## C4H6O4 in aqueous solution, singlet, protonated at carboxyl O ×2; ligand, in any protonation state: succinate
B3LYP-D4/C-PCM with no outer waters results
highest harmonic frequency: 3697 1/cm

## [Co(NH3)6]³⁺(aq), octahedral, S = 0
B3LYP-D4/C-PCM with no outer waters results
highest harmonic frequency: 3546 1/cm

## [Fe(NH3)(OH)(H2O)4]²⁺(aq), octahedral, spin multiplicity 6
B3LYP-D4/C-PCM with no outer waters results
highest harmonic frequency: 3813 1/cm

## aqueous [Ni(C7H6N2)(H2O)5]²⁺, octahedral, triplet, ligand bound by 1 ring N, protonated at ring N; ligand, in any protonation state: benzimidazole
B3LYP-D4/C-PCM with no outer waters results
highest harmonic frequency: 3824 1/cm

## aqueous [Fe(C3H4N2)2(H2O)4]³⁺, octahedral, sextet, ligand bound by 2 ring N, protonated at ring N ×2; ligand, in any protonation state: imidazole
B3LYP-D4/C-PCM with no outer waters results
highest harmonic frequency: 3807 1/cm

## Ti(H3SiO4)(OH)5²⁻ (aq), octahedral, singlet, ligand bound by 1 O, protonated at O ×3; ligand, in any protonation state: silicate
B3LYP-D4/C-PCM with no outer waters results
highest harmonic frequency: 3823 1/cm

## [Si(C7H5O3)(OH)3] in water, tetrahedral, singlet, ligand bound by 1 carboxyl O, protonated at phenolic O; ligand, in any protonation state: salicylate
B3LYP-D4/C-PCM with no outer waters results
highest harmonic frequency: 3809 1/cm

## aqueous [ZrCl(OH)4(H2O)]⁻, distorted octahedral, singlet
B3LYP-D4/C-PCM with no outer waters results
highest harmonic frequency: 3839 1/cm